First-principles data

compound  symmetry  case  method  remark  mean electron mass [electron masses]
BST50  P4/mmm, tetragonal  1/1 SL  DFT (LDA)  -  0.55
Al2AsP  P3m1, trigonal  2/2 SL  DFT (PBEsol)  -  0.36
MgCdZn2O4  Pm, monoclinic  1/1 SL  mBJ  -  0.36
ScBN2  P3m1, trigonal  -  DFT (PBEsol)  doubtful  0.94
CsCl-type RbBr  Pm-3m  -  DFT (PBE)  -  0.33
A-type yttrium oxide  P-3m1, trigonal  -  DFT (PBE)  -  0.79
MoWS3Se  P3m1  2 + 2 superlattice  GLLB-SC  -  0.64
SrMgZnN2  P2/m  1 + 1 superlattice  DFT (PBE)  -  0.14